WMo2S4Te2 in Cm, two-dimensional crystal, 2-layer-thick film | rev-vdW-DF2 | ionization energy 5.11 eV
Ca2AgAuAs2, (11-20) film, about 9 Å thick, with Li for the outermost Ag | DFT (r2SCAN) | ionization energy 3.91 eV
HgZnSeTe in Pmn21, (110) surface, 7.7 Å film | DFT (LDA) | ionization energy 5.41 eV
BeHgS2(100) slab in Pna2_1, d_slab = 16.0 Å | DFT (r2SCAN) | ionization energy 6.28 eV
RbAuTe(11-20) slab in P6_3/mmc, d_slab = 9.4 Å | WC | ionization energy 4.23 eV
BaYAgSe3(110) slab in Cmcm, d_slab = 4.0 Å | HSE12s | ionization energy 5.10 eV
BiAlTe3(110) slab in P2_1/m, d_slab = 11.1 Å | r2SCAN+D3(BJ)-ATM | ionization energy 5.63 eV
CsCuAs(010) slab in C2/m, d_slab = 4.1 Å | DFT (r2SCAN) | ionization energy 2.95 eV
Fr2TaOCl5(100) slab in I4mm, d_slab = 3.5 Å | SOGGA | ionization energy 6.23 eV
Bi2S2Te in R3m, two-dimensional crystal, 2-layer-thick film | HSE06+D3 (remark: doubtful) | ionization energy 6.69 eV
α-ruthenium tetraphosphide(010) slab in P2_1/c, d_slab = 7.0 Å | DFT (r2SCAN) | ionization energy 5.26 eV
Cd2HgS2Se in Imm2, (010) surface, 8.4 Å film | hybrid DFT (HSE06) | ionization energy 6.11 eV